Simulation summary

compound	system	theory	remark	result
clean Pd(111)	C atom (in CO; bonded to O, and to 3 Pd of the surface) of reacted Mo(CO)6 (split into C5MoO5 (on Pd) and CO (on Pd)), coverage 0.95 per nm²	r²SCAN on r²SCAN+rVV10 geometries	other products may be lower	Bader charge of C (ground state) 0.90 e; Bader charge of C (with the core hole, counting its charge) 0.19 e; adsorbate's gain of Bader electrons with the core hole (which overstates the charge transfer) 1.16
amorphous phase of As2Se3	reaction As-Se + HF → As-F + H-Se of one molecule with one As-Se bond, at one 2.41 Å bond picked as typical, with the attacked As bonded to 3 Se, and the leaving Se to 2 As at an angle of 94° to the bond	PBE0-D3(BJ) on r²SCAN+rVV10 geometries	a learned potential made the glass	calculated gap of the cell at Γ (before the molecule comes) 2.62 eV; calculated gap of the cell at Γ (with the molecule beside it, before it reacts) 2.60 eV; calculated gap of the cell at Γ (in the product) 2.60 eV